Calculated properties

r2SCAN predicts that the (100) face of YCo2Ga2 (space group P4/nmm, No. 129) (6.0 Å thin film) has a density of states within about 0.2 eV of the Fermi level of 0.820 states/eV per atom.
r2SCAN predicts that the (110) surface of CrZn4 (space group I4/m) (12.6 Å film) has a density of states within about 0.2 eV of the Fermi level of 0.295 states/eV per atom, a spin polarisation near the Fermi level of -14.37 % and a largest spin moment on one atom of 3.684 μB.
r2SCAN+SOC predicts that the (110) face of Y2PdGe (space group Amm2, No. 38) (11.5 Å thin film) has a density of states within about 0.2 eV of the Fermi level of 0.514 states/eV per atom.
HSE06 predicts that the (110) face of MgNbCo2 (space group Fm-3m, No. 225) (10.6 Å thin film) has a density of states within about 0.2 eV of the Fermi level of 0.446 states/eV per atom, a spin polarisation near the Fermi level of 7.16 % and a largest spin moment on one atom of 1.742 μB.
HSE12s gives the (010) face of Sc3CoCu2 (space group Cmmm, No. 65) (13.4 Å thin film) a density of states within about 0.2 eV of the Fermi level of 0.583 states/eV per atom and a spin polarisation near the Fermi level of -1.89 %.
MS-PBEl gives Mg3Y3CuGe2 (space group P-62m) (remark: doubtful) a density of states within about 0.2 eV of the Fermi level of 0.271 states/eV per atom.
LDA (VWN) predicts that the (100) face of SrPdRuGe2 (space group I-4m2, No. 119) (4.2 Å thin film) (remark: doubtful) has a density of states within about 0.2 eV of the Fermi level of 0.619 states/eV per atom.
r2SCAN predicts that the (110) face of Sc2FePt (space group P4/mmm, No. 123) (11.2 Å thin film) has a density of states within about 0.2 eV of the Fermi level of 0.653 states/eV per atom, a spin polarisation near the Fermi level of -10.25 % and a largest spin moment on one atom of 2.859 μB.
HSE06 gives a slab model of the (10-10) surface of Zr6Ga2Al (slab thickness of about 13 Å, indexed in the ordered cell, Ga atoms nearest the surface replaced with Zn) a density of states within about 0.2 eV of the Fermi level of 1.092 states/eV per atom.
HSE06 gives a slab model of the (110) surface of TiV2Mo (roughly 9 angstroms thick) a density of states within about 0.2 eV of the Fermi level of 1.133 states/eV per atom.
mTASK gives Ru2CoAl3 (space group P4/mmm, No. 123) a density of states within about 0.2 eV of the Fermi level of 0.545 states/eV per atom.
HSE06 gives YAg2Al2 (space group P4/nmm, No. 129) a density of states within about 0.2 eV of the Fermi level of 0.362 states/eV per atom.
LDA predicts that the (11-20) face of LaAg2Zn (space group R-3m, No. 166) (11.4 Å thin film) has a density of states within about 0.2 eV of the Fermi level of 0.786 states/eV per atom.
HISS predicts that the (100) face of TaRuCo2 (space group I4/mmm, No. 139) (9.2 Å thin film) has a density of states within about 0.2 eV of the Fermi level of 0.488 states/eV per atom.
LDA predicts that ZrAgAl (space group Cmcm, No. 63) has a density of states within about 0.2 eV of the Fermi level of 0.471 states/eV per atom.
PBEsol gives the (110) face of PdNi3B2 (space group Fmm2, No. 42) (5.6 Å thin film) (remark: doubtful: the cells may differ in a second way, such as a distortion that only some of them made, so their differences needn't come from the stated change) a density of states within about 0.2 eV of the Fermi level of 0.672 states/eV per atom.